DFT results

Crystal	Symmetry	System	Method	Remark	Result
In2Ga2AlP5	Cm, #8	under biaxial strain of +1% in the (010) plane	GFN1-xTB (tight binding)	-	strain energy 1.944 meV atom⁻¹; half-trace of the in-plane stress tensor (compression negative) 1.317 GPa
Pb2HfTiO6	Pmm2, #25	under biaxial strain of +1.6% in the (001) plane	MACE-MPA-0 (machine-learned potential)	-	strain energy 4.596 meV atom⁻¹; half-trace of the in-plane stress tensor (compression negative) 3.379 GPa
WSeTe	P-3m1, #164	under biaxial strain of +1% in the (0001) plane	r2SCAN+D3(BJ)	-	strain energy 2.660 meV atom⁻¹; half-trace of the in-plane stress tensor (compression negative) 1.884 GPa
Mo2SSe3	-	isolated sheet, uniaxial strain of +2% in the sheet plane, transverse to the shortest primitive vector	PBE	-	strain energy 4.015 meV atom⁻¹; uniaxial stress (tension positive) 2.010 N/m
Pb4SeTe3	R-3m	+1.2% biaxial strain in the (0001) plane	CHGNet 0.3.0 (machine-learned potential)	-	strain energy 0.570 meV atom⁻¹; half-trace of the in-plane stress tensor (compression negative) 0.230 GPa
CdZnO2	P3m1	+2% biaxial strain in the (0001) plane	MACE-MPA-0+D3(BJ) (machine-learned potential)	-	strain energy 4.944 meV atom⁻¹; half-trace of the in-plane stress tensor (compression negative) 2.723 GPa
In2GaAlO6	R3, #146	under biaxial strain of +2.4% in the (0001) plane	SevenNet-0 (machine-learned potential)	-	strain energy 14.19 meV atom⁻¹; half-trace of the in-plane stress tensor (compression negative) 8.280 GPa
Cu15Al4	P4/mmm, #123	under biaxial strain of +4.5% in the (001) plane	LDA	doubtful	strain energy 13.88 meV atom⁻¹
InGaPSb	P3m1, #156	under biaxial strain of -2.4% in the (0001) plane	PBE	-	strain energy 13.00 meV atom⁻¹; half-trace of the in-plane stress tensor (compression negative) -3.152 GPa
Sr2RuTaO6	P4/mmm, #123	under biaxial strain of +1.6% in the (001) plane	SevenNet-0 (machine-learned potential)	-	strain energy 6.367 meV atom⁻¹; half-trace of the in-plane stress tensor (compression negative) 4.795 GPa
CoAl	Cm	-2% biaxial strain in the (010) plane	SevenNet-0 (machine-learned potential)	doubtful: it relaxed to a cell whose proportions differ from the given one's by over 8%	strain energy 4.098 meV atom⁻¹; half-trace of the in-plane stress tensor (compression negative) -2.525 GPa
SrTiO3	P6_3/mmc, #194	(0001) biaxial strain, ε∥ = +3.6%, ε⊥ = 0	CHGNet 0.3.0 (machine-learned potential)	-	strain energy 30.33 meV atom⁻¹; half-trace of the in-plane stress tensor (compression negative) 9.990 GPa
InSc2N3	P-3m1, #164	under biaxial strain of +0.8% in the (0001) plane	PBE	-	strain energy 1.811 meV atom⁻¹; half-trace of the in-plane stress tensor (compression negative) 3.405 GPa
AuAlSe2	-	isolated sheet, +0.75% in-plane biaxial strain	rSCAN	-	strain energy 0.770 meV atom⁻¹; mean in-plane stress (σxx + σyy)/2 (negative in compression) 0.384 N/m
GeC5Si2	Cm	+2% uniaxial strain along [100], other dimensions held	GFN1-xTB (tight binding)	-	strain energy 6.327 meV atom⁻¹; uniaxial stress σ (positive in tension) 10.07 GPa
Ge7Si	Amm2, #38	shear strain of +6.75% between the [001] and [100] directions	Tersoff (force field)	-	strain energy 21.23 meV atom⁻¹; shear stress σs 4.483 GPa
SnSiO4	P2, #3	+3% uniaxial deformation along [100], cell otherwise fixed	rigid-ion Morse (force field)	-	strain energy 2.913 meV atom⁻¹; uniaxial stress σ (positive in tension) 2.090 GPa
RuCo2NiSi8	Cm, #8	shear strain of +1.5% between the [010] and [001] directions	MACE-MPA-0 (machine-learned potential)	-	strain energy 0.513 meV atom⁻¹; shear stress σs 0.806 GPa
24R-SiC	-	-1.2% axial strain in the [1-100] direction	non-SCC DFTB (tight binding)	-	strain energy 2.165 meV atom⁻¹; uniaxial stress σ (positive in tension) -5.553 GPa
B2PN	-	isolated sheet, -1.5% in-plane biaxial strain	r2SCAN	-	strain energy 12.27 meV atom⁻¹; mean in-plane stress (σxx + σyy)/2 (negative in compression) -3.933 N/m
Mg3Cd5	P3m1, #156	+3% uniaxial deformation along [1-100], cell otherwise fixed	MACE-MPA-0 (machine-learned potential)	-	strain energy 2.550 meV atom⁻¹; uniaxial stress σ (positive in tension) 1.179 GPa
WSSe	P-6m2	+4.5% biaxial strain in the (0001) plane, other dimensions held	GFN1-xTB (tight binding)	-	strain energy 46.63 meV atom⁻¹; half-trace of the in-plane stress tensor (compression negative) 8.536 GPa
SiO2	Ima2, #46	under biaxial strain of +0.5% in the (001) plane	PBE+D3	-	strain energy 0.150 meV atom⁻¹; half-trace of the in-plane stress tensor (compression negative) 0.619 GPa
Ti3SiO8	P2/m, #10	under biaxial strain of -2.4% in the (001) plane	rigid-ion Morse (force field)	-	strain energy 16.49 meV atom⁻¹; half-trace of the in-plane stress tensor (compression negative) -11.37 GPa
Au2PdIn3Sn6	Cm	+0.75% biaxial strain in the (100) plane	PET-OMAD-S (machine-learned potential)	-	strain energy 0.480 meV atom⁻¹; half-trace of the in-plane stress tensor (compression negative) 0.422 GPa
PtNi3Ge4	Pm, #6	under biaxial strain of +3% in the (001) plane	vdW-DF-cx	doubtful: it includes the strain energy of another functional's geometry	strain energy 21.01 meV atom⁻¹
HfTiZr2S8	C222	+3% biaxial strain in the (100) plane, other dimensions held	PET-OMat-S (machine-learned potential)	-	strain energy 14.43 meV atom⁻¹; half-trace of the in-plane stress tensor (compression negative) 3.152 GPa
BaCaTi2O6	P4/mmm, #123	shear strain of +3.6% between the [110] and [001] directions	PBE	-	strain energy 3.542 meV atom⁻¹; shear stress σs 3.099 GPa
In2Ga2AlAs5	Imm2	+3.6% biaxial strain in the (001) plane	LDA	-	strain energy 17.80 meV atom⁻¹; half-trace of the in-plane stress tensor (compression negative) 3.110 GPa
ScAlO3	R3m, #160	-2% axial strain in the [11-20] direction	rigid-ion Morse (force field)	-	strain energy 2.979 meV atom⁻¹; uniaxial stress σ (positive in tension) -4.689 GPa
Zr6GaSn	P-6m2, #187	under biaxial strain of -3% in the (0001) plane	PET-OMat-S (machine-learned potential)	-	strain energy 25.65 meV atom⁻¹; half-trace of the in-plane stress tensor (compression negative) -6.809 GPa
Nb2O5	Pmm2	+1.6% biaxial strain in the (010) plane	PET-OMat-S (machine-learned potential)	-	strain energy 8.821 meV atom⁻¹; half-trace of the in-plane stress tensor (compression negative) 6.441 GPa